[LC-ωPBE-D3(BJ)/SMD//B3LYP-D4] Si–Ge bond oxidation by peracetic acid in water (SiH2(OH)–Ge(GeH3)3 cluster model of SiGe), explicit solvation by 3 extra waters, 1 molar etchant, oxidation in more than one elementary step (remark: this method missed its lab check): Gibbs energy of the reactant complex relative to the separated reactants (25 °C) = 15.2 kJ/mol, Gibbs energy of the first intermediate relative to the separated reactants (adduct, 25 °C) = 63.4 kJ/mol, Gibbs energy of the second intermediate relative to the separated reactants (adduct, 25 °C) = 30.9 kJ/mol, Gibbs energy of the third transition state relative to the separated reactants (Si-O forms, Ge-O forms, Si-Ge breaks and O-O breaks, 25 °C) = 93.3 kJ/mol, Gibbs energy of the product complex relative to the separated reactants (25 °C) = -425.6 kJ/mol
[r2SCAN meta-GGA] In2O3 (amorphous), In atom (bonded to 5 O; 2.53 Å from the defect) at interstitial H (charge +1; as a hydroxyl; nearest metals In at 2.5 Å, In at 2.6 Å, In at 2.9 Å, In at 3.1 Å and In at 3.3 Å) (remark: such values missed their lab check, which had only other elements; a learned potential made the glass; the structure isn't a minimum in HSE06): quadrupole coupling C_Q of ¹¹⁵In = 336 MHz, field-gradient asymmetry η = 0.79
[HSE06 hybrid DFT] zincite (zinc oxide), interstitial N atom, charge +1, spin 1, about Cs symmetry, nucleus: O with 4 Zn at 1.92 to 1.98 Å, 2.95 Å from the atom with the most spin, mean of 2 alike: isotropic ¹⁷O hyperfine coupling a = -4.99 MHz, axial ¹⁷O hyperfine coupling b (A∥ = a + 2b) = -2.17 MHz, quadrupole coupling eQVzz/h of ¹⁷O = -0.97 MHz, field-gradient asymmetry η = 0.60, net spin on the atom (in its Voronoi cell) = 0.023 electrons, net s spin on the atom (in its PAW sphere) = 0.001 electrons
[RPBE on rescaled rev-vdW-DF2 geometries] single Ge dopant replacing a host atom 5.2 Å under the Mo(111) surface (remark: the same calculation in rev-vdW-DF2 missed its lab check on pure metals): substitution energy (Ge taken from solid Ge, Mo returned to solid Mo) = 0.47 eV
[r2SCAN + T-matrix and Boltzmann transport] α-germanium, substitutional Zn dopant, q = -2, defect density 1×10²⁰ cm⁻³, without phonon-carrier scattering (remark: this method missed its lab check on dopants that give free carriers): mean phonon-defect scattering rate from the force-constant change alone (0.5 THz) = 0.023 ns⁻¹, mean phonon-defect scattering rate from the force-constant change alone (1 THz) = 0.41 ns⁻¹, mean phonon-defect scattering rate from the force-constant change alone (1.5 THz) = 3.1 ns⁻¹, mean phonon-defect scattering rate from the force-constant change alone (2 THz) = 41 ns⁻¹, mean phonon-defect scattering rate from the force-constant change alone (3 THz) = 34 ns⁻¹, mean phonon-defect scattering rate from the force-constant change alone (4 THz) = 6.4 ns⁻¹
[HSE06 on r2SCAN+rVV10 geometries] Ca-substituted wurtzite ZnO (8.33% cation-site substitution), stress-free, single Zn44Ca4O48 special quasirandom structure, lowest-barrier path found without constraints for polarization reversal in 48 formula units (remark: not checked against measurements): switching barrier = 47.5 meV per formula unit
[PBEsol + Boltzmann transport with a constant relaxation time] HfAu3 (Pmmn), r2SCAN structure, axes a < c < b (remark: the same calculation in r2SCAN missed its lab check on Hall coefficients for a constant mean free path; a component's sign depends on the scattering that is assumed; so anisotropic that a polycrystal's value can lie far from the mean): ordinary weak-field Hall coefficient at 295 K (negative if electron-like) (field along a) = -3.93 ×10⁻¹⁰ m³/C, ordinary weak-field Hall coefficient at 295 K (negative if electron-like) (field along b) = -1.19 ×10⁻¹⁰ m³/C, ordinary weak-field Hall coefficient at 295 K (negative if electron-like) (field along c) = -1.12 ×10⁻¹⁰ m³/C, ordinary weak-field Hall coefficient at 295 K (negative if electron-like) (averaged over directions) = -2.08 ×10⁻¹⁰ m³/C
[r2SCAN+rVV10] amorphous SiN:H containing 20 at.% hydrogen (modeled as Si44N62H26), one CH4 molecule, lowest-energy interstitial site of one cell, centre 3.08 Å from the nearest pristine host atom, shortest nonbonded contact H···H 2.53 Å, static configuration (remark: the glass is a bond-switching model): Bader charge of the molecule = -0.01 e, longest bond length in the molecule = 1.094 Å, largest displacement of an atom of the glass = 0.03 Å, strain energy of the glass = 0.00 eV
[PBEsol ΔSCF on r2SCAN+rVV10 geometries] β-Si3N4(0001) with 6.0 NH2 and 6.0 NH per nm², B atom (bonded to 3 Cl, and to N of the surface) of intact adsorbed BCl3, coverage 0.67 per nm² (remark: not checked against measurements): core-level B 1s binding-energy shift (relative to B bonded to 3 Cl in gaseous BCl3) = -3.38 eV
[r2SCAN+rVV10] orthorhombic (oIII, Pca2_1) HfO2 with 1.56% of its oxygen sites left vacant without charge compensation, (111) film at +2% biaxial strain, Hf32O63 cell, lowest unconstrained path found for polarization reversal in 32 formula units (remark: not checked against measurements; the saddle is unconfirmed; may be too low; a path that begins at a vacancy wasn't tried): switching barrier = 25.4 meV per formula unit
[r2SCAN meta-GGA] TiN(001)/amorphous Al2O3/TiN(001), Al atom (bonded to 5 O at 1.94 to 2.08 Å and 1 N at 2.04 Å; 2.3 Å into the amorphous Al2O3 from the electrode's outer plane) in a stack (remark: one small model of the interface; the stack has a lower, rebuilt form): Bader charge of Al (ground state) = 2.58 e, gain of electrons on the atom with a core hole (in the bands within about 1 eV of the Fermi level) = 0.11
[CCSD(T)//ωB97X-D3(BJ)] dissociative ionization of gaseous CrO2(OH)2 to CrO2(OH)⁺ + OH + 2e⁻ by electron impact (remark: not checked against measurements; some of this molecule's thresholds have a large triples correction): thermochemical threshold energy at 0 K = 13.66 eV
[rev-vdW-DF2 on r2SCAN+rVV10 geometries] normal-density amorphous SiO2 generated by bond switching, one He atom, single-cell bottleneck in a ring containing 8 silicon and 8 oxygen atoms, center-to-nearest-atom distance 2.12 Å in the pristine glass, closest approach 2.34 Å between He and O (remark: the same calculation in r2SCAN+rVV10 missed its lab check on average over such films; the glass is a bond-switching model): barrier to permeation (highest point of the easiest path through the glass, relative to the free gas) = 0.22 eV, barrier to diffusion (highest point of the easiest path through the glass, relative to the lowest site) = 0.27 eV
[r2SCAN+rVV10] rutile TiO2 with 2 Al for Ti and 1 O vacancy in 8 formula units, lowest arrangement found, (100) film clamped to the lattice of RuO2, space group P1, the ideal rutile cell's axes (remark: this method missed its lab check; functionals give different space groups; the cell is polar, so this may be a frozen ferroelectric's response; r2SCAN+rVV10 missed a lab check of how strain shifts anatase's soft mode; undoped rutile TiO2 comes out much too soft): soft-mode frequency along a = 257 cm-1, soft-mode frequency along b = 257 cm-1, soft-mode frequency along c = 134 cm-1, soft-mode share of the ionic permittivity along a = 0.19, soft-mode share of the ionic permittivity along b = 0.19, soft-mode share of the ionic permittivity along c = 0.28
[LAK] B20 CoSi (P213), r2SCAN structure: mean Fermi velocity = 1.72 ×10⁵ m/s
[PBEsol (partly with r2SCAN force constants) + T-matrix and Boltzmann transport] β-Ga2O3 (C2/m), As on Ga's site, octahedral Ga site, charge +2, no free-carrier scattering, averaged over directions (remark: the same calculation in r2SCAN missed its lab check on dopants that give free carriers; the defect's scattering is probably a little low): threshold defect concentration (lowering the lattice thermal conductivity at 300 K by 10%) = 1.4e+20 cm⁻³
[HSE06 on r2SCAN geometries] amorphous In-Ga-Zn oxide (In:Ga:Zn = 2:1:1), Zn atom (bonded to 4 O; 2.83 Å from the defect) at interstitial H (charge -1; as H on metal; nearest metals Zn at 1.6 Å, In at 2.1 Å, Ga at 2.7 Å, Zn at 2.8 Å and In at 3.2 Å) (remark: such values missed their lab check; a learned potential made the glass; usually not the lowest form at this charge; the sign means little, as η is near 1): quadrupole coupling C_Q of ⁶⁷Zn = -10.8 MHz
[LAK + defect scattering theory] Al3Hf (I4/mmm), Hf interstitial, displacing one aluminum atom from its site, D022-type lattice (remark: not checked against measurements; less reliable, as a host atom has left its site): residual resistivity in the dilute limit (averaged over directions) = 18.1 μΩ cm per at.%
[B2GP-PLYP-D3(BJ)//ωB97X-D3(BJ)] dipolar dissociation (DD) channel e + B2(OH)4 → H⁻ + [HOB(OH)B(O)OH]⁺ + e (gas phase, rearranged cation), parent molecule: tetrahydroxydiboron (remark: not checked against measurements): thermochemical threshold energy at 0 K = 8.83 eV
[LAK on r2SCAN geometries] a-InGaO (In:Ga = 1:2), In atom (neighbours O at 2.06, 2.10, 2.31 and 2.32 Å; nearest metal Ga at 3.06 Å; 2.08 Å from the defect) at an O vacancy (charge +1; the missing O was bonded to 2 In and 1 Ga; nearest metals Ga at 1.9 Å, In at 2.1 Å, In at 2.4 Å, Ga at 3.0 Å and Ga at 3.4 Å) (remark: a learned potential made the glass; this form is never the stable one in HSE06): net s spin on the atom (in its PAW sphere) = 0.066 electrons, net p spin on the atom (in its PAW sphere) = 0.045 electrons, net d spin on the atom (in its PAW sphere) = 0.005 electrons
[DFT-LDA] rutile TiO2 with 2 Ga_Ti and 1 V_O per 16-f.u. cell, most stable of the configurations tested, unstressed, monoclinic Cm, axes as in ideal rutile with a ≤ b (remark: not checked against measurements): lattice constant a = 4.550 Å, lattice constant b = 4.550 Å, lattice constant c = 2.927 Å, volume per formula unit = 30.30 Å³, largest deviation of a cell angle from 90° = 0.9 degrees
[r2SCAN+rVV10] a free-standing (111) film of 2 cation layers cut from polar orthorhombic (Pca21) Hf0.5Zr0.5O2, polar axis c, Hf and Zr in alternate planes, 1×2 cell, with 1 × (O²⁻ added on the positive face and O²⁻ taken off on the negative face) per 91 Å² cell (remark: not checked against measurements; it may have no barrier to the lower form; only metastable): effective coordination number in cation layer 1 (counted from the polarization's positive face) = 5.5, effective coordination number in cation layer 2 (counted from the polarization's positive face) = 5.4
[r2SCAN ΔSCF] monoclinic zirconium dioxide (P21/c), complex of a C dopant on an O site and a N dopant on an O site, charge +1, on the O site with 3 Zr at 2.05 to 2.16 Å, atom: N with 1 C at 1.28 Å and 3 Zr at 2.15 to 2.68 Å, part of the defect (remark: such values missed their lab check): core-level N 1s binding-energy shift (relative to N on O's site at charge -1) = 2.47 eV, initial-state part of the N 1s shift (relative to N on O's site at charge -1) = 2.27 eV, final-state (screening) part of the N 1s shift (relative to N on O's site at charge -1) = 0.20 eV
[ωB97X-D3(BJ)] transition state of the gas-phase reaction Hf(CH3O)3Cp + Si(NH2)4 → Hf(CH3O)2(NH2)Cp + Si(NH2)3(OCH3), singlet path, step 2 of 2; second reactant: a molecular model of an amino group; surface modeled: silicon nitride (remark: another of the model's groups binds in the highest saddle, which may lie too low): Hf-O distance (bond that the reaction breaks) = 2.38 Å, Hf-O Mayer bond order (bond that the reaction breaks) = 0.27, Si-N distance (bond that the reaction breaks) = 2.68 Å, Si-N Mayer bond order (bond that the reaction breaks) = 0.18, Hf-N distance (bond that the reaction forms) = 2.19 Å, Hf-N Mayer bond order (bond that the reaction forms) = 0.85
[PBE0-D3(BJ)/SMD//B3LYP-D4] Si–N bond cleavage in Si(NH2)2(OH)-NHSiH3 (silicon nitride cluster model) via acid hydrolysis with aqueous H3O⁺, no further explicit waters, etchant at 1 mol/L, associative path (remark: this method missed its lab check; the change with temperature is unreliable; probably overstates the barrier, as another protonated group would leave first; with so few waters the separated reactants lie too high, so the etchant seems too reactive; ωB97M-V's Si-N barriers are far below those from measured etch rates): log10 of the Eyring rate per bond in s⁻¹ (80 °C, 1 mol/L of etchant) = -4.1, log10 of the Eyring rate per bond in s⁻¹ (160 °C, 1 mol/L of etchant) = -1.0
[RPBE//rev-vdW-DF2] CH2C* → CHC* + H* on Rh(111) already carrying 6.0 × 10¹⁴ CO/cm², 1.01 nm² surface supercell (remark: not checked against measurements): reaction energy (each species adsorbed separately) = 0.60 eV
[harmonic transition-state theory on rev-vdW-DF2] dissociation of adsorbed SiF2N(CH3)2 into adsorbed SiFN(CH3)2 and adsorbed F on the Ru/Si-terminated (110) surface of CsCl-type RuSi (remark: this method missed its lab check on barriers): log10 of the forward rate constant in s⁻¹ (200 °C) = 3.7, log10 of the forward rate constant in s⁻¹ (300 °C) = 5.6, log10 of the forward rate constant in s⁻¹ (400 °C) = 6.8, log10 of the backward rate constant in s⁻¹ (300 °C, per site at unit coverages) = 11.6
[rev-vdW-DF2] Al(CH3)2Cp adsorbed on Al/Ir-terminated IrAl(110) (remark: this method missed its lab check on binding energies): harmonic free energy of adsorption at 10 Pa (200 °C) = -1.41 eV, harmonic free energy of adsorption at 10 Pa (300 °C) = -1.06 eV, harmonic free energy of adsorption at 10 Pa (400 °C) = -0.72 eV
[ωB97M-V//ωB97X-D3(BJ)] loss of NH2 from gas-phase SnCl(NH2)2⁺ to form SnCl(NH2)⁺ (remark: not checked against measurements): dissociation energy at 0 K = 2.95 eV
[r2SCAN+rVV10] Si(100)-(2×1):H with one H on each dimer atom, etch step (*Si)SiCl3 + Cl(g) → *Si• + SiCl4(g) (Cl• breaking the last Si-Si back bond; once the site has reacted with 2 HCl), surface unit cell of 1.18 nm² (remark: its electronic state is in doubt; the saddle covers only a later part of the step): zero-point correction to the activation barrier (from the start of the path) = -0.01 eV
[DFT (PBEsol)] Ca substituting for Al at the (01-12) twin boundary in corundum Al2O3, charge -1, GB area of 0.98 nm² per solute atom (remark: not checked against measurements; no finite-size charge correction): segregation energy from a substitutional site in bulk Al2O3 (negative if bound) (most stable site) = -1.04 eV
[HSE06 on r2SCAN geometries] amorphous In-Ga-Zn oxide (In:Ga:Zn = 1:3:6), O atom (of a hydroxyl; neighbours Ga at 1.89 Å (which has 4 O), Zn at 1.99 Å (4 O), Zn at 2.12 Å (5 O); H at 0.981 Å; 0.98 Å from the defect) at interstitial H (charge -1; as a hydroxyl; nearest metals Ga at 2.3 Å, Zn at 2.4 Å, Zn at 2.5 Å, Zn at 2.6 Å and Zn at 2.6 Å) (remark: such values missed their lab check; a learned potential made the glass; metals trap two of the electrons, and in HSE06 such forms are almost never as stable as charge +1; includes a lasting rearrangement of the glass; the sign means little, as η is near 1): quadrupole coupling C_Q of ¹⁷O = 5.17 MHz, field-gradient asymmetry η = 0.91